Simulation summary

With PBEsol, from the optical spectrum, we obtain for NbCr2Al (P4_2/mmc) (wavelength: 633, thickness: 10) a ħω_p (Drude) of 2.67 eV.
With r2SCAN, from the optical spectrum, we obtain for BaRhIn2 (Cmcm) a ħω_p (Drude) of 3.86 eV.